Simulation summary

Within PET-OMat-S (machine-learned potential), orthorhombic Bi₂CdEu₂ (Cmc2₁) is found to have an E_form of -0.68 eV/atom.
orthorhombic Mn₂MgO₃ (Immm) was studied in GGA-PBEsol (remark: not the ground state), where its E_form equals -1.68 eV/atom.
Within rVV10, monoclinic CdCuI₃ (C2/m) is found to have an E_form of -0.69 eV/atom.
monoclinic Hg₄MgSSeTe₃ (Cm) was studied in AM05 (remark: doubtful: it includes the strain energy of another functional's geometry), where its E_form equals -0.35 eV/atom.
orthorhombic V₄CoTiHf₂Ge₄ (Amm2) was studied in GGA-PBEsol, where its E_form equals -0.44 eV/atom.
orthorhombic AlPt₂La₂ (Immm) was studied in r²SCAN+rVV10 (remark: doubtful: it includes the strain energy of another functional's geometry), where its E_form equals -1.12 eV/atom.
orthorhombic Ga₅Sb₃Se₃ (Pmm2) was studied in LDA, where its E_form equals -0.29 eV/atom.
monoclinic Sn₃TaS₅Te₂Se (Pm) was studied in r²SCAN (remark: doubtful: it includes the strain energy of another functional's geometry), where its E_form equals -0.50 eV/atom.
tetragonal NiRhAg₄ (I422) was studied in PET-OMat-S (machine-learned potential), where its E_form equals 0.27 eV/atom.
tetragonal NbTl₂FrS₄ (I4̄2m) was studied in PBEsol+SOC (remark: doubtful: it includes the strain energy of another functional's geometry), where its E_form equals -0.77 eV/atom.
Within AM05, tetragonal Al₇P₂As₂Sb₃ (I4̄m2) (remark: doubtful: it includes the strain energy of another functional's geometry) is found to have an E_form of -0.25 eV/atom.
Within RPA@PBEsol, cubic RuMn₂Si (F4̄3m) (remark: doubtful: it includes the strain energy of another functional's geometry) is found to have an E_form of -0.38 eV/atom.
Within RPA@r²SCAN, monoclinic ordered Mg₀.₇₅Hg₀.₂₅O (C2/m) is found to have an E_form of -2.25 eV/atom.
Within GGA-PBEsol, trigonal NbWC (P3̄m1) is found to have an E_form of -0.34 eV/atom.
rhombohedral RhNaO₂ (R3m) was studied in r²SCAN, where its E_form equals -1.34 eV/atom.
Within HSE, MgHg3S4 (C2/m) is found to have an E_form of -0.44 eV/atom.
cubic ordered Ba₀.₅Sr₀.₅Si₂ (F4̄3m) was studied in GGA-PBEsol, where its E_form equals -0.28 eV/atom.
Within GGA-PBEsol, tetragonal Sn₂V₅Zr (P4̄m2) is found to have an E_form of -0.08 eV/atom.
orthorhombic NiRhCoAl (Pmmm) was studied in GGA-PBEsol, where its E_form equals -0.34 eV/atom.
trigonal Al₃PBi₂ (P3m1) was studied in AM05, where its E_form equals 0.03 eV/atom.
Within GGA-PBEsol, InTi2Mo (P4/mmm) is found to have an E_form of -0.28 eV/atom.
TiTa2Nb5 (I4/mmm) was studied in PET-OMat-S (machine-learned potential), where its E_form equals 0.02 eV/atom.
MgSn4Se5 (C2/m) was studied in HSE, where its E_form equals -0.57 eV/atom.
hexagonal Ti₆BSb₂ (P6̄2m) was studied in HSE, where its E_form equals -0.64 eV/atom.